Calculations on HfTa2V6 in #74 with PBE yield a computed band gap Eg of 0.0 eV. Calculations on Cs2F10K2Ni3 in #139 with r2SCAN+U yield a V/N of 15 Å3/atom.